* Be and Ge co-doped wurtzite AlN (16.7% and 16.7% of cation sites, respectively), fully relaxed, single Al₃₂Be₈Ge₈N₄₈ SQS, single domain: DFT-LDA (remark: not checked against measurements) piezoelectric coefficient e33 1.33 C/m², piezoelectric coefficient e31 -0.52 C/m², piezoelectric coefficient e15 -0.30 C/m², thin-film piezoelectric stress constant e31,f (clamped) -0.89 C/m²
* wurtzite AlN with Zn on 8.33% of the cation sites and Si on 8.33% of the cation sites, (0001) film at +2% biaxial strain, one quasi-random Al40Zn4Si4N48 cell, single domain: r2SCAN meta-GGA (remark: not checked against measurements) piezoelectric coefficient e33 1.73 C/m², piezoelectric coefficient e31 -0.42 C/m², piezoelectric coefficient e15 -0.16 C/m², thin-film piezoelectric stress constant e31,f (clamped) -0.97 C/m²
* wurtzite GaN with Lu on 16.7% of the cation sites, stress-free, one quasi-random Ga40Lu8N48 cell, single domain: r2SCAN+rVV10 (remark: not checked against measurements) piezoelectric coefficient e33 1.26 C/m², piezoelectric coefficient e31 -0.52 C/m², piezoelectric coefficient e15 -0.30 C/m², thin-film piezoelectric stress constant e31,f (clamped) -1.01 C/m²
* polar orthorhombic (Pca21) HfO2 with Si on 6.25% of the cation sites, (001) film at +1% biaxial strain, one quasi-random Hf30Si2O64 cell, single domain, axis 1 the long one and 3 along the polarization as counted from fluorite: DFT (PBEsol) (remark: not checked against measurements; the polar phase is strongly distorted) piezoelectric coefficient e33 -1.80 C/m², piezoelectric coefficient e31 -2.62 C/m², piezoelectric coefficient e32 -1.40 C/m², piezoelectric coefficient e15 -0.65 C/m², piezoelectric coefficient e24 0.68 C/m²
* wz-Ga₀.₇₅Sc₀.₂₅N with a cation-site B concentration of 16.7%, fully relaxed, single Ga₂₈Sc₁₂B₈N₄₈ SQS, single domain: HSE06 hybrid DFT (remark: not checked against measurements) piezoelectric coefficient e33 1.52 C/m², piezoelectric coefficient e31 -0.58 C/m², piezoelectric coefficient e15 -0.20 C/m², thin-film piezoelectric stress constant e31,f (clamped) -1.27 C/m²
* wurtzite Al0.75Sc0.25N with Mg on 2.08% of the cation sites and Si on 2.08% of the cation sites, stress-free, one quasi-random Al34Sc12SiMgN48 cell, single domain: r2SCAN meta-GGA (remark: not checked against measurements) piezoelectric coefficient e33 2.10 C/m², piezoelectric coefficient e31 -0.67 C/m², piezoelectric coefficient e15 -0.27 C/m², thin-film piezoelectric stress constant e31,f (clamped) -1.71 C/m²
* Ca and Si co-doped wurtzite AlN (8.33% and 8.33% of cation sites, respectively), (0001) film, ε_xx = ε_yy = +3%, single SQS cell (Al₄₀Ca₄Si₄N₄₈), single ferroelectric domain: DFT-LDA (remark: not checked against measurements) piezoelectric coefficient e33 2.31 C/m², piezoelectric coefficient e31 -0.47 C/m², piezoelectric coefficient e15 -0.20 C/m², thin-film piezoelectric stress constant e31,f (clamped) -1.54 C/m²
* polar orthorhombic (Pca21) HfO2 with Sr on 3.12% of the cation sites and compensating vacancies on 1.56% of the O sites, (001) film at -2% biaxial strain, one quasi-random Hf31SrO63 cell, single domain, axis 1 the long one and 3 along the polarization as counted from fluorite: DFT-LDA (remark: not checked against measurements) piezoelectric coefficient e33 -1.01 C/m², piezoelectric coefficient e31 -0.67 C/m², piezoelectric coefficient e32 -1.55 C/m², piezoelectric coefficient e15 0.01 C/m², piezoelectric coefficient e24 0.75 C/m²
* wz-GaN with a cation-site B concentration of 12.5%, fully relaxed, single Ga₄₂B₆N₄₈ SQS, single domain: r2SCAN+rVV10 (remark: not checked against measurements; functionals disagree widely) piezoelectric coefficient e33 0.28 C/m²
* Ca and Sn co-doped wurtzite GaN (16.7% and 16.7% of cation sites, respectively), fully relaxed, single Ga₃₂Ca₈Sn₈N₄₈ SQS, single domain: r2SCAN meta-GGA (remark: not checked against measurements) piezoelectric coefficient e33 1.05 C/m², piezoelectric coefficient e31 -0.47 C/m², piezoelectric coefficient e15 -0.32 C/m², thin-film piezoelectric stress constant e31,f (clamped) -0.87 C/m²
* wurtzite GaN with Be on 16.7% of the cation sites and Sn on 16.7% of the cation sites, stress-free, one quasi-random Ga32Be8Sn8N48 cell, single domain: HSE06 hybrid DFT (remark: not checked against measurements) piezoelectric coefficient e33 0.84 C/m², piezoelectric coefficient e31 -0.40 C/m², piezoelectric coefficient e15 -0.25 C/m², thin-film piezoelectric stress constant e31,f (clamped) -0.63 C/m²
* calcium-doped Hf₀.₅Zr₀.₅O₂ in the polar Pca2_1 phase, Ca on 6.25% of cation sites with compensating V_O on 3.12% of O sites, biaxially strained (0%) (111) film, one Hf₁₅Zr₁₅Ca₂O₆₂ special quasi-random supercell, monodomain state, direction 1 the long axis and direction 3 the polar axis, with P measured from fluorite: DFT (PBEsol) (remark: not checked against measurements) piezoelectric coefficient e33 -1.05 C/m², piezoelectric coefficient e31 -0.86 C/m², piezoelectric coefficient e32 -1.44 C/m², piezoelectric coefficient e15 -0.14 C/m², piezoelectric coefficient e24 0.64 C/m²
* wz-AlN with a cation-site La concentration of 16.7%, fully relaxed, single Al₄₀La₈N₄₈ SQS, single domain: DFT-LDA (remark: not checked against measurements) piezoelectric coefficient e33 1.38 C/m², piezoelectric coefficient e31 -0.66 C/m², piezoelectric coefficient e15 -0.63 C/m², thin-film piezoelectric stress constant e31,f (clamped) -1.17 C/m²
* Si-doped polar orthorhombic (Pca2_1) ZrO₂ with Si on 3.12% of the cation sites and uncompensated vacancies on 3.12% of the O sites, zero stress, single Zr₃₁SiO₆₂ SQS, single domain, axis 1 ∥ long axis, axis 3 ∥ P (fluorite reference): r2SCAN meta-GGA (remark: not checked against measurements) piezoelectric coefficient e33 -1.77 C/m², piezoelectric coefficient e31 -1.49 C/m², piezoelectric coefficient e32 -1.36 C/m², piezoelectric coefficient e15 -0.22 C/m², piezoelectric coefficient e24 1.01 C/m²
* wurtzite GaN with Sc on 16.7% of the cation sites, with the dopants filling whole columns along c, stress-free, Ga40Sc8N48 cell, single domain: r2SCAN+rVV10 (remark: not checked against measurements) piezoelectric coefficient e33 1.21 C/m², piezoelectric coefficient e31 -0.49 C/m², piezoelectric coefficient e15 -0.30 C/m², thin-film piezoelectric stress constant e31,f (clamped) -0.92 C/m²
* wz-AlN with a cation-site Dy concentration of 4.17%, fully relaxed, single Al₄₆Dy₂N₄₈ SQS, single domain: HSE06 hybrid DFT (remark: not checked against measurements) piezoelectric coefficient e33 1.59 C/m², piezoelectric coefficient e31 -0.62 C/m², piezoelectric coefficient e15 -0.34 C/m², thin-film piezoelectric stress constant e31,f (clamped) -1.13 C/m²
* wz-GaN with a cation-site Sc concentration of 29.2%, fully relaxed, single Ga₃₄Sc₁₄N₄₈ SQS, single domain: DFT-LDA (remark: not checked against measurements) piezoelectric coefficient e33 1.64 C/m², piezoelectric coefficient e31 -0.56 C/m², piezoelectric coefficient e15 -0.29 C/m², thin-film piezoelectric stress constant e31,f (clamped) -1.38 C/m²
* wurtzite Zn0.67Mg0.33O with La on 12.5% of the cation sites and compensating vacancies on 6.25% of the cation sites, stress-free, one quasi-random Zn23Mg16La6O48 cell, single domain: DFT-LDA (remark: not checked against measurements) piezoelectric coefficient e33 1.54 C/m², piezoelectric coefficient e31 -0.10 C/m², piezoelectric coefficient e15 -0.35 C/m², thin-film piezoelectric stress constant e31,f (clamped) -0.88 C/m²
* wz-Al₀.₇₅Sc₀.₂₅N with a cation-site Ga concentration of 8.33%, fully relaxed, single Al₃₂Sc₁₂Ga₄N₄₈ SQS, single domain: DFT-LDA (remark: not checked against measurements) piezoelectric coefficient e33 2.33 C/m², piezoelectric coefficient e31 -0.75 C/m², piezoelectric coefficient e15 -0.30 C/m², thin-film piezoelectric stress constant e31,f (clamped) -2.06 C/m²
* Zn and Si co-doped wurtzite AlN (12.5% and 12.5% of cation sites, respectively), fully relaxed, single Al₃₆Zn₆Si₆N₄₈ SQS, single domain: HSE06 hybrid DFT (remark: not checked against measurements) piezoelectric coefficient e33 1.29 C/m², piezoelectric coefficient e31 -0.55 C/m², piezoelectric coefficient e15 -0.32 C/m², thin-film piezoelectric stress constant e31,f (clamped) -0.92 C/m²
* wurtzite Al0.67Sc0.33N with Y on 8.33% of the cation sites, (0001) film at -3% biaxial strain, one quasi-random Al28Sc16Y4N48 cell, single domain: r2SCAN+rVV10 (remark: not checked against measurements) piezoelectric coefficient e33 1.75 C/m², piezoelectric coefficient e31 -0.70 C/m², piezoelectric coefficient e15 -0.54 C/m², thin-film piezoelectric stress constant e31,f (clamped) -1.58 C/m²
* wurtzite AlN with 50% Sc on the cation sublattice, the Sc atoms occupying only every other basal plane, Al₂₄Sc₂₄N₄₈ supercell, cell relaxed to zero stress, no domain walls: HSE06 hybrid DFT (remark: functionals disagree widely) piezoelectric coefficient e33 1.95 C/m²
* Zn and Hf co-doped wurtzite GaN (8.33% and 8.33% of cation sites, respectively), (0001) film, ε_xx = ε_yy = -2%, single SQS cell (Ga₄₀Zn₄Hf₄N₄₈), single ferroelectric domain: r2SCAN meta-GGA (remark: not checked against measurements) piezoelectric coefficient e33 0.72 C/m², piezoelectric coefficient e31 -0.64 C/m², piezoelectric coefficient e15 -0.38 C/m², thin-film piezoelectric stress constant e31,f (clamped) -0.86 C/m²
* lutetium-doped HfO₂ in the polar Pca2_1 phase, Lu on 12.5% of cation sites with compensating V_O on 3.12% of O sites, zero stress, single Hf₂₈Lu₄O₆₂ SQS, single domain, axis 1 ∥ long axis, axis 3 ∥ P (fluorite reference): DFT-LDA (remark: not checked against measurements) piezoelectric coefficient e33 -0.71 C/m², piezoelectric coefficient e31 0.41 C/m², piezoelectric coefficient e32 -0.95 C/m², piezoelectric coefficient e15 0.34 C/m², piezoelectric coefficient e24 0.80 C/m²
* polar orthorhombic (Pca21) HfO2 with Bi on 6.25% of the cation sites and compensating vacancies on 1.56% of the O sites, stress-free, one quasi-random Hf30Bi2O63 cell, single domain, axis 1 the long one and 3 along the polarization as counted from fluorite: r2SCAN+rVV10 (remark: not checked against measurements) piezoelectric coefficient e33 -1.33 C/m², piezoelectric coefficient e31 -1.74 C/m², piezoelectric coefficient e32 -1.52 C/m², piezoelectric coefficient e15 -0.30 C/m², piezoelectric coefficient e24 0.58 C/m²
* wurtzite AlN with Ca on 8.33% of the cation sites and Hf on 8.33% of the cation sites, (0001) film at +2% biaxial strain, one quasi-random Al40Ca4Hf4N48 cell, single domain: DFT (PBEsol) (remark: not checked against measurements) piezoelectric coefficient e33 2.39 C/m², piezoelectric coefficient e31 -0.60 C/m², piezoelectric coefficient e15 -0.22 C/m², thin-film piezoelectric stress constant e31,f (clamped) -1.83 C/m²
* wz-AlN with a cation-site Nd concentration of 33.3%, fully relaxed, single Al₃₂Nd₁₆N₄₈ SQS, single domain: r2SCAN meta-GGA (remark: not checked against measurements) piezoelectric coefficient e33 1.40 C/m², piezoelectric coefficient e31 -0.77 C/m², piezoelectric coefficient e15 -0.58 C/m², thin-film piezoelectric stress constant e31,f (clamped) -1.40 C/m²
* wz-AlN with a cation-site Sc concentration of 33.3%, fully relaxed, single Al₃₂Sc₁₆N₄₈ SQS, single domain: r2SCAN+rVV10 piezoelectric coefficient e33 2.52 C/m², piezoelectric coefficient e31 -0.75 C/m², piezoelectric coefficient e15 -0.24 C/m², thin-film piezoelectric stress constant e31,f (clamped) -2.38 C/m²
* wurtzite GaN with Sc on 25% of the cation sites, with the dopants filling adjacent basal planes in turn, stress-free, Ga36Sc12N48 cell, single domain: DFT (PBEsol) (remark: not checked against measurements) piezoelectric coefficient e33 0.79 C/m², piezoelectric coefficient e31 -0.34 C/m², piezoelectric coefficient e15 -0.39 C/m², thin-film piezoelectric stress constant e31,f (clamped) -0.61 C/m²
* wurtzite AlN with 16.7% Sc on the cation sublattice, the Sc atoms occupying only every other basal plane, Al₄₀Sc₈N₄₈ supercell, cell relaxed to zero stress, no domain walls: r2SCAN+rVV10 piezoelectric coefficient e33 1.82 C/m², piezoelectric coefficient e31 -0.64 C/m², piezoelectric coefficient e15 -0.30 C/m², thin-film piezoelectric stress constant e31,f (clamped) -1.39 C/m²
* wurtzite AlN with Mg on 4.17% of the cation sites and Ti on 4.17% of the cation sites, stress-free, one quasi-random Al44Mg2Ti2N48 cell, single domain: HSE06 hybrid DFT (remark: not checked against measurements) piezoelectric coefficient e33 1.62 C/m², piezoelectric coefficient e31 -0.59 C/m², piezoelectric coefficient e15 -0.29 C/m², thin-film piezoelectric stress constant e31,f (clamped) -1.12 C/m²
* As-doped wurtzite Al₀.₇₅Sc₀.₂₅N (8.33% anion substitution), fully relaxed, single Al₃₆Sc₁₂N₄₄As₄ SQS, single domain: HSE06 hybrid DFT (remark: not checked against measurements) piezoelectric coefficient e33 2.22 C/m², piezoelectric coefficient e31 -0.57 C/m², piezoelectric coefficient e15 -0.21 C/m², thin-film piezoelectric stress constant e31,f (clamped) -1.57 C/m²